First-principles data

Compound  Space group  System  Functional  Computed bandgap energy [eV]
MoTa₅C₃N₃  Imm2, no. 44  -  WC  0.00
IrRuLi₄O₆  C2, no. 5  +2.4% biaxial strain in the (010) plane, other dimensions held  TPSS  0.00